| Formula | Symmetry | System | Functional | Remark | Surface energy [J/m²] |
|---|---|---|---|---|---|
| CuNi$_{2}$Ru(11$\bar{2}$0) surface | R3m, rhombohedral | 3.8 Å thick film | PET-OMat-S (machine-learned potential) | - | 2.3 |
| KRhTe2 | P-3m1 | (10-10) surface, 14.1 Å film | r²SCAN | - | 0.4 |
| Sn$_{2}$PtPd$_{2}$(100) surface | Cmc2$_{1}$, orthorhombic | 6.5 Å thick film | r2SCAN+D3(BJ)-ATM | - | 1.4 |
| CuLi$_{4}$NCl$_{2}$(100) surface | Immm, orthorhombic | 3.6 Å thick film | r2SCAN+D3(BJ) | - | 0.9 |
| YAuBi2 | P4/nmm | (101) surface, 8.3 Å film | optB86b-vdW | doubtful: it includes the strain energy of another functional's geometry | 0.8 |
| Sn$_{6}$Co$_{4}$Y(001) surface | I$\bar{4}$2m, tetragonal | 4.6 Å thick film | HSE06 | doubtful: it includes the strain energy of another functional's geometry | 1.3 |
| ThCs$_{2}$Cl$_{6}$(111) surface | Fm$\bar{3}$m, cubic | 6.2 Å thick film | MACE-MPA-0 (machine-learned potential) | - | 0.1 |
| In$_{5}$NP$_{4}$(11$\bar{2}$0) surface | R3m, rhombohedral | 4.0 Å thick film | r2SCAN+D3(BJ)-ATM | - | 0.6 |